DFT results

Task: estimate the LAK on r2SCAN geometries result for an O atom (bonded to 4 Ga; 2.92 Å from the defect) at interstitial H (charge -1; as H on metal; nearest metals Ga at 1.5 Å, Ga at 2.9 Å, Ga at 2.9 Å, Ga at 3.0 Å and Ga at 3.0 Å) in amorphous Ga2O3 (remark: such values missed their lab check; a learned potential made the glass; usually not the lowest form at this charge; includes a lasting rearrangement of the glass).
Answer: quadrupole coupling C_Q of ¹⁷O 3.04 MHz

Q: What does rev-vdW-DF2 give for the reaction Ru(C6H6)(chd)* → Ru(C6H6)* + chd* on Ru(0001) precovered with 5.0 O per nm² (1.59 nm² cell, chd: 1,3-cyclohexadiene) (remark: this method missed its lab check on clean surfaces' barriers; the path may rise further; only an estimate, as no saddle converged)?
A: The activation barrier from the adsorbed reactant is 1.15 eV.